Computed values

DFT-r2SCAN run on InGaZnO4 (amorphous, low density, 5.53 g/cm³), O atom (bonded to 2 Ga and 1 Zn; 2.88 Å from the defect) at an O vacancy with one H 2.5 Å away (charge -1; as H on metal; the missing O was bonded to 4 In; the metals nearest to the vacant site are In at 1.9 Å, In at 2.0 Å, In at 2.5 Å, In at 2.7 Å and Ga at 3.6 Å) (remark: such values missed their lab check; a learned potential made the glass; metals trap two of the electrons, and in HSE06 such forms are almost never as stable as charge +1; includes a lasting rearrangement of the glass) finished: C_Q(¹⁷O) = 5.87 MHz, quadrupole asymmetry parameter η = 0.35